compound	symmetry	system	functional	remark	result
Zn2SiO5	Imm2	Zn 2p core level, reference: zinc, in space group 194	r2SCAN	-	BE relative to the VBM 1020.76 eV; shift in binding energy -1.04 eV; initial-state term of the binding energy shift ΔE_B -3.62 eV; final-state contribution to the core-level shift 2.57 eV
trigonal Li4P2S6	P-3m1	-	r2SCAN	-	per-axis rms displacement of Li atoms from equilibrium at 0 K 0.104 Å; per-axis rms displacement of P atoms from equilibrium at 0 K 0.046 Å; per-axis rms displacement of S atoms from equilibrium at 0 K 0.055 Å
Ca2ZrTiGe2O10	P-1	-	r2SCAN	without LO-TO splitting	maximum zone-center phonon frequency (no LO-TO splitting) 873 1/cm
β-LiSn	I4_1/amd	-	PBEsol with spin–orbit coupling	-	T_c (μ* = 0.10) 0.51 K; T_c (μ* = 0.16) 0.00 K